| crystal | space group | system | functional | work function φ [eV] |
|---|---|---|---|---|
| tetragonal CaNiGa6 | #123 | (100) surface plane, terminated by CaNiGa2 over 4 Ga | r2SCAN | 3.82 |
| linnaeite (tricobalt tetrasulfide) | - | (311) surface plane, terminated by Co over 3 S | r2SCAN | 5.11 |
| orthorhombic diruthenium phosphide | #62 | (001) surface plane, terminated by Ru over P | r2SCAN | 4.64 |
| HoCu4Ag | F-43m | (111) surface, ending in Ag over Cu | r2SCAN | 4.39 |
| orthorhombic TmAu3 | #59 | (010) surface plane, terminated by half a layer of Au over TmAu | r2SCAN | 4.40 |
| orthorhombic La4NiSi3 | #25 | (011) surface plane, terminated by half a layer of La over 2 Si | r2SCAN | 2.77 |
| high-temperature Ru2Ge3 | - | (100) surface plane, terminated by Ge over 2 Ru | r2SCAN | 4.76 |
| orthorhombic Mn2FeGe3 | #65 | (110) surface plane, terminated by MnGe over Ge | r2SCAN | 4.26 |
| tetragonal MnCo4Ga5 | #123 | (100) surface plane, terminated by MnCo4 over 5 Ga | r2SCAN | 4.13 |
| Ca5Au3 | I4/mcm | (101) surface, ending in Ca over Au | r2SCAN | 2.78 |
| tetragonal Zr2Ti2GeSi | #99 | (001) surface plane, terminated by Zr over Ge | r2SCAN | 3.18 |
| Tb5Sb3 | P63/mcm | (10-10) surface, ending in Sb over Tb | r²SCAN+rVV10 | 3.89 |